We ran PBEsol on rescaled r2SCAN geometries on Ar bound to the Si vacancy in RuSi (ruthenium monosilicide) [Pm-3m] (Ar coordinated by 8 Ru and 6 Si) (remark: not checked against measurements; the small cell strains the interstitial, raising its energy) and found that its vacancy trapping energy of interstitial argon neglecting zero-point energy (positive when trapping is favorable) is 6.77 eV and its Ar–vacancy binding energy (relative to interstitial Ar, positive for attraction, with r2SCAN ZPE correction) is 6.77 eV.
When Ar bound to the Si vacancy in TiSi2 (titanium disilicide) [Fddd] (Ar coordinated by 5 Ti and 9 Si) is calculated with r2SCAN+rVV10 on rescaled r2SCAN geometries (remark: not checked against measurements; the small cell strains the interstitial, raising its energy), the vacancy trapping energy of interstitial argon neglecting zero-point energy (positive when trapping is favorable) is 4.75 eV and the Ar–vacancy binding energy (relative to interstitial Ar, positive for attraction, with r2SCAN ZPE correction) is 4.75 eV.